Simulation summary

dissociative electron attachment to gas-phase Zr(SiH$_3$)Cl$_3$ forming SiH$_3$⁻ and ZrCl$_3$ was studied in PBE0-D3(BJ)//ωB97X-D3(BJ) (remark: not checked against measurements), where its thermochemical threshold E$_{th}$(0 K) equals 1.00 eV.